- LiVH4P4O14 in P-1, No. 2: r2SCAN+U+rVV10 quadrupole coupling size (V) 7.55 MHz, highest NQR line (V) 1.59 MHz
- CsSrCrCl6 in P312, No. 149: r2SCAN+U+rVV10 quadrupole coupling size (Sr) 34.8 MHz, highest NQR line (Sr) 5.80 MHz, field gradient Vzz (Cr) -0.196 ×10²¹ V/m², field gradient's asymmetry (Cr) 0.00, quadrupole coupling size (Cr) 0.711 MHz, highest NQR line (Cr) 0.355 MHz
- CsLaSn2Br8 in P-1, No. 2: r2SCAN+rVV10 quadrupole coupling size (La) 30.2 MHz, highest NQR line (La) 6.47 MHz, field gradient Vzz (Sn) -13.1 ×10²¹ V/m², field gradient's asymmetry (Sn) 0.28
- Sc6Ge2AsTe3 in C2/m, No. 12: r2SCAN quadrupole coupling size (As) 2.01 MHz, highest NQR line (As) 1.13 MHz
- RbGaUCl6 in P-31c, No. 163: r2SCAN+U quadrupole coupling size (Ga) 2.83 MHz, highest NQR line (Ga) 1.42 MHz, field gradient Vzz (Cl) 3.43 ×10²¹ V/m², field gradient's asymmetry (Cl) 0.98, quadrupole coupling size (Cl) 6.78 MHz, highest NQR line (Cl) 3.90 MHz
- ScTiPt2 in Pmma, No. 51: r2SCAN quadrupole coupling size (Ti) 4.09 MHz, highest NQR line (Ti) 0.874 MHz
- Cu4ZnFeGe2S8 in Amm2: r2SCAN quadrupole coupling size (Zn) 6.76 MHz, highest NQR line (Zn) 2.03 MHz, field gradient Vzz (Fe) -10.9 ×10²¹ V/m², field gradient's asymmetry (Fe) 0.02
- Nb2MoRu in P4/mmm, No. 123: r2SCAN quadrupole coupling size (Mo) 3.34 MHz, highest NQR line (Mo) 1.00 MHz, field gradient Vzz (Ru) 7.37 ×10²¹ V/m², field gradient's asymmetry (Ru) 0.00, quadrupole coupling size (Ru) 82.0 MHz, highest NQR line (Ru) 24.6 MHz
- BiCuMgS3 in P21/m, No. 11: r2SCAN quadrupole coupling size (Cu) 30.2 MHz, highest NQR line (Cu) 15.4 MHz, field gradient Vzz (Mg) -1.90 ×10²¹ V/m², field gradient's asymmetry (Mg) 0.10, quadrupole coupling size (Mg) 9.12 MHz, highest NQR line (Mg) 2.73 MHz
- SrNiSn2 in R-3m, No. 166: r2SCAN quadrupole coupling size (Ni) 4.47 MHz, highest NQR line (Ni) 2.23 MHz, field gradient Vzz (Sn) 0.87 ×10²¹ V/m², field gradient's asymmetry (Sn) 0.00
- LaBiS3 in P21/c, No. 14: r2SCAN+rVV10 quadrupole coupling size (Bi) 236 MHz, highest NQR line (Bi) 37.0 MHz
- LaPdIn5 in P4/mmm: r2SCAN quadrupole coupling size (Pd) 20.2 MHz, highest NQR line (Pd) 6.07 MHz
- Ba2Mg6Zn in C2/m, No. 12: r2SCAN quadrupole coupling size (Zn) 8.60 MHz, highest NQR line (Zn) 2.32 MHz
- CuC2NH2Br in P-1: r2SCAN+rVV10 quadrupole coupling size (N) 3.62 MHz, highest NQR line (N) 3.06 MHz, field gradient Vzz (Br) -17.1 ×10²¹ V/m², field gradient's asymmetry (Br) 0.92, quadrupole coupling size (Br) 128 MHz, highest NQR line (Br) 72.4 MHz
- NiGeSbO6 in P-31c: r2SCAN+U quadrupole coupling size (Ge) 18.2 MHz, highest NQR line (Ge) 2.94 MHz, field gradient Vzz (Sb) 7.71 ×10²¹ V/m², field gradient's asymmetry (Sb) 0.96, quadrupole coupling size (Sb) 101 MHz, highest NQR line (Sb) 27.0 MHz
- CeMoBO6 in P21/c, No. 14: r2SCAN+U quadrupole coupling size (B) 2.68 MHz, highest NQR line (B) 1.39 MHz